At the r2SCAN+rVV10 level, GeH4 on free-standing graphene (coverage 0.77 per nm², intact) shows a shortest nonbonded distance from Ge of the adsorbed species to C of the substrate surface of 3.48 angstrom and a maximum adsorption-induced Ge–H bond length change of 0.003 angstrom.